Crystal & Space group & Method & Volume per atom [Å³ per atom] \\
\hline
cubic AlHfFe2 & Fm-3m, No. 225 & r2SCAN meta-GGA & 14.3 \\
Li6TeS2 & P-31m & HSE06 hybrid DFT & 21.1 \\
orthorhombic HfBaSe3 & Pnma, No. 62 & r²SCAN+rVV10 & 27.1 \\
orthorhombic BeHgF4 & Cmcm, No. 63 & r2SCAN meta-GGA & 12.3 \\